Simulation summary

the gas-phase dissociative electron attachment e⁻ + CH2(SiCl3)2 → SiCl3CH2 + SiCl3⁻, parent molecule: bis(trichlorosilyl)methane
functional: B2GP-PLYP-D3(BJ)//ωB97X-D3(BJ)
remark: not checked against measurements
thermochemical reaction threshold ΔE(0 K): 1.08 eV

gas-phase dissociative ionization e⁻ + CuCp(CNMe) → CuCp⁺ + CNMe + 2 e⁻, CNMe: methyl isocyanide
functional: r²SCAN-D4//ωB97X-D3(BJ)
remark: not checked against measurements
thermochemical reaction threshold ΔE(0 K): 10.05 eV

gas-phase dissociative electron attachment e⁻ + GeMe3(iPr) → GeMe2(iPr)⁻ + CH3
functional: PBE0-D3(BJ)//ωB97X-D3(BJ)
remark: not checked against measurements
thermochemical reaction threshold ΔE(0 K): 2.14 eV

the gas-phase ion-pair formation e⁻ + InMe(OiPr) → InMe⁻ + OiPr⁺ (rearranged) + e⁻
functional: B2GP-PLYP-D3(BJ)//ωB97X-D3(BJ)
remark: not checked against measurements
thermochemical reaction threshold ΔE(0 K): 7.45 eV

gas-phase dissociative electron attachment e⁻ + tBuNHNH2 → NHtBu⁻ + NH2, parent molecule: tert-butylhydrazine
functional: ωB97M-V//ωB97X-D3(BJ)
remark: not checked against measurements
thermochemical reaction threshold ΔE(0 K): 2.00 eV

gas-phase ion-pair formation e⁻ + n-Si4H10 → SiH3SiH2SiH2SiH2⁺ (rearranged) + H⁻ + e⁻, parent molecule: tetrasilane
functional: ωB97M-V//ωB97X-D3(BJ)
remark: not checked against measurements
thermochemical reaction threshold ΔE(0 K): 9.35 eV

gas-phase dissociative electron attachment e⁻ + InMe3(NHMe2) → InMe3⁻ + HNMe2
functional: PBE0-D3(BJ)//ωB97X-D3(BJ)
remark: not checked against measurements
thermochemical reaction threshold ΔE(0 K): 0.52 eV

the gas-phase ion-pair formation e⁻ + [LiBr]2 → LiBr⁺ + LiBr⁻ + e⁻
functional: B2GP-PLYP-D3(BJ)//ωB97X-D3(BJ)
remark: not checked against measurements
thermochemical reaction threshold ΔE(0 K): 10.43 eV

the gas-phase dissociative electron attachment e⁻ + SnMe2F → SnMeF + CH3⁻
functional: ωB97M-V//ωB97X-D3(BJ)
remark: not checked against measurements
thermochemical reaction threshold ΔE(0 K): 1.26 eV

gas-phase dissociative ionization e⁻ + AlMe2Et → AlMe2 + C2H5⁺ + 2 e⁻
functional: CCSD(T)//ωB97X-D3(BJ)
remark: not checked against measurements
thermochemical reaction threshold ΔE(0 K): 11.39 eV

gas-phase dissociative electron attachment e⁻ + Si(NMe2) → Si + NMe2⁻
functional: r²SCAN-D4//ωB97X-D3(BJ)
remark: not checked against measurements
thermochemical reaction threshold ΔE(0 K): 3.40 eV

the gas-phase dissociative ionization e⁻ + Mo(NtBu)2Cl → Mo(NtBu)Cl + NtBu⁺ (rearranged) + 2 e⁻
functional: ωB97M-V//ωB97X-D3(BJ)
remark: not checked against measurements
thermochemical reaction threshold ΔE(0 K): 10.31 eV

gas-phase dissociative ionization e⁻ + Ni(CNMe) → Ni + CNMe⁺ + 2 e⁻, CNMe: methyl isocyanide
functional: PBE0-D3(BJ)//ωB97X-D3(BJ)
remark: not checked against measurements; the double hybrid and the other functionals disagree
thermochemical reaction threshold ΔE(0 K): 12.51 eV

gas-phase dissociative ionization e⁻ + SnMe2(vinyl) → SnMe(vinyl)⁺ + CH3 + 2 e⁻
functional: B2GP-PLYP-D3(BJ)//ωB97X-D3(BJ)
remark: not checked against measurements
thermochemical reaction threshold ΔE(0 K): 9.18 eV

gas-phase dissociative electron attachment e⁻ + GaMe(iPr) → Ga(iPr) + CH3⁻
functional: PBE0-D3(BJ)//ωB97X-D3(BJ)
remark: not checked against measurements
thermochemical reaction threshold ΔE(0 K): 1.57 eV

electron-impact cracking of Hf(OH)$_4$ gas to Hf(OH)$_3$⁺ + OH + 2e⁻
functional: r²SCAN-D4//ωB97X-D3(BJ)
remark: not checked against measurements
thermochemical reaction threshold ΔE(0 K): 11.96 eV

gas-phase dissociative ionization e⁻ + InMe2(NHMe) → InMe(NHMe) + CH3⁺ + 2 e⁻
functional: CCSD(T)//ωB97X-D3(BJ)
remark: not checked against measurements
thermochemical reaction threshold ΔE(0 K): 12.54 eV

gas-phase dissociative electron attachment e⁻ + FeCpCl(CO)2 → FeCp(CO)2 + Cl⁻
functional: ωB97M-V//ωB97X-D3(BJ)
remark: not checked against measurements
thermochemical reaction threshold ΔE(0 K): -0.51 eV

gas-phase dissociative ionization e⁻ + GaH2(NEtMe) → GaH2⁺ + NEtMe + 2 e⁻
functional: B2GP-PLYP-D3(BJ)//ωB97X-D3(BJ)
remark: not checked against measurements
thermochemical reaction threshold ΔE(0 K): 10.44 eV

gas-phase dissociative ionization e⁻ + 4-NCC6H4NH2 → C7H5N2⁺ (SMILES N#Cc1ccc([NH])cc1) + H + 2 e⁻, parent molecule: 4-aminobenzonitrile
functional: CCSD(T)//ωB97X-D3(BJ)
thermochemical reaction threshold ΔE(0 K): 12.49 eV

reaction HfCl(OH)$_3$(g) + e⁻ → Hf(OH)$_3$⁺(g) + Cl⁻(g) + e⁻
functional: r²SCAN-D4//ωB97X-D3(BJ)
remark: not checked against measurements
thermochemical reaction threshold ΔE(0 K): 8.25 eV

the gas-phase dissociative ionization e⁻ + Si(allyl)(OMe)3 → Si(OMe)3⁺ + allyl + 2 e⁻
functional: r²SCAN-D4//ωB97X-D3(BJ)
remark: not checked against measurements
thermochemical reaction threshold ΔE(0 K): 9.25 eV

the gas-phase ion-pair formation e⁻ + SiHCl3 → SiHCl2⁺ + Cl⁻ + e⁻
functional: CCSD(T)//ωB97X-D3(BJ)
remark: not checked against measurements
thermochemical reaction threshold ΔE(0 K): 8.98 eV

gas-phase dissociative ionization e⁻ + AlHMeCl → AlHCl⁺ + CH3 + 2 e⁻
functional: PBE0-D3(BJ)//ωB97X-D3(BJ)
remark: not checked against measurements
thermochemical reaction threshold ΔE(0 K): 10.93 eV